Calculated properties

unimolecular decomposition of the isolated Si(SiH₃)Cl cation to SiCl + SiH₃⁺ by ωB97M-V//ωB97X-D3(BJ) (remark: not checked against measurements) -> fragmentation energy at 0 K 2.31 eV
gas-phase dissociation InMeI⁻ → InI⁻ + CH3 by ωB97M-V//ωB97X-D3(BJ) (remark: not checked against measurements) -> fragmentation energy at 0 K 2.27 eV
gas-phase bond cleavage in GeH₃Cl⁻ yielding GeH₃ + Cl⁻ by ωB97M-V//ωB97X-D3(BJ) (remark: not checked against measurements) -> fragmentation energy at 0 K 0.68 eV
the gas-phase dissociation WF5(OtBu)⁺ → WF5⁺ + OtBu by ωB97M-V//ωB97X-D3(BJ) (remark: not checked against measurements; the ion is at best metastable) -> fragmentation energy at 0 K 2.72 eV
dissociation of gas-phase PO₂I⁺ into PO₂⁺ and I by ωB97M-V//ωB97X-D3(BJ) (remark: not checked against measurements) -> fragmentation energy at 0 K 2.26 eV
unimolecular decomposition AuF₂⁻ → F + AuF⁻ in vacuum by ωB97M-V//ωB97X-D3(BJ) (remark: not checked against measurements; includes a large, rough spin-orbit shift) -> fragmentation energy at 0 K 5.17 eV
dissociation of gas-phase IrF₃Cl⁺ into IrF₃⁺ and Cl by ωB97M-V//ωB97X-D3(BJ) (remark: not checked against measurements; includes a large, rough spin-orbit shift; a ground state's spin is unsure) -> fragmentation energy at 0 K 2.17 eV
gas-phase dissociation HfCl2(OMe)2⁻ → HfCl(OMe)2 + Cl⁻ by ωB97M-V//ωB97X-D3(BJ) (remark: not checked against measurements) -> fragmentation energy at 0 K 1.90 eV
gas-phase dissociation CoMe(CO)⁺ → CoMe + CO⁺ by ωB97M-V//ωB97X-D3(BJ) (remark: not checked against measurements; the double hybrid and the other functionals disagree) -> fragmentation energy at 0 K 7.68 eV
gas-phase dissociation Fe(CO)4(CNMe)⁺ → Fe(CO)3(CNMe)⁺ + CO, CNMe: methyl isocyanide by ωB97M-V//ωB97X-D3(BJ) (remark: not checked against measurements; far from the other functionals; the double hybrid and the other functionals disagree; a ground state's spin is unsure) -> fragmentation energy at 0 K 0.96 eV
the gas-phase dissociation LuS⁺ → Lu + S⁺ by ωB97M-V//ωB97X-D3(BJ) (remark: not checked against measurements; includes a large, rough spin-orbit shift; an atom's spin-orbit lowering may be too small) -> fragmentation energy at 0 K 8.50 eV
unimolecular decomposition of the isolated C₅F₁₀O cation to CF₃CFC(O)CF₃ + CF₃⁺, parent molecule: perfluoro(3-methyl-2-butanone) by ωB97M-V//ωB97X-D3(BJ) (remark: not checked against measurements) -> fragmentation energy at 0 K 1.16 eV